Computed values

1. thermal ALD Rh on Rh(111), pulse sequence [RhCl(CO)<sub>2</sub>]2 → Zn(C<sub>2</sub>H<sub>5</sub>)<sub>2</sub>, doses: 10 Pa for 2 s then 100 Pa for 10 s, with 5 s purges: a mean-field microkinetic model on r²SCAN+rVV10//rev-vdW-DF2 (worse than guessing on published processes) (remark: this model missed its lab check; the model has no sink for the precursor's carbon, so any that stays limits growth; saturation is unsure, as dense layers rebuild the surface; the slab's lower magnetic state isn't used; unlimited, CVD-like growth from an endless supply of gas, off the film's composition, with solid C favoured; the co-reactant alone keeps depositing its own metal; the outcome rests on a by-product's vapour pressure, which is very unsure) net Rh growth per cycle (300 °C) 67 atoms/nm², net Rh growth per cycle (400 °C) 71 atoms/nm²